Calculated properties

1. Si-substituted Al<sub>0.67</sub>Sc<sub>0.33</sub>N in the zinc blende structure, 18.8% of cation sites, charge-balanced by empty cation sites (6.25% of cation sites), zero pressure, one Al<sub>20</sub>Sc<sub>16</sub>Si<sub>9</sub>N<sub>48</sub> SQS: r2SCAN+rVV10 average effective coordination number of N 3.2, average length of bonds to N 1.884 Å
2. wurtzite GaN with Mg on 16.7% of the cation sites and Nb on 8.33% of the cation sites, stress-free, one quasi-random Ga36Mg8Nb4N48 cell: r2SCAN+rVV10 average effective coordination number of N 3.9, average length of bonds to N 1.964 Å
3. layered hexagonal (held flat) AlN with Zn on 6.25% of the cation sites and Mo on 2.08% of the cation sites, stress-free, one quasi-random Al44Zn3MoN48 cell: r2SCAN+rVV10 average effective coordination number of N 4.6, average length of bonds to N 1.948 Å
4. Al-doped zinc-blende Ga<sub>0.75</sub>Sc<sub>0.25</sub>N (25% of cations replaced), zero pressure, one Ga<sub>24</sub>Sc<sub>12</sub>Al<sub>12</sub>N<sub>48</sub> SQS: r2SCAN+rVV10 average effective coordination number of N 3.9, average length of bonds to N 1.963 Å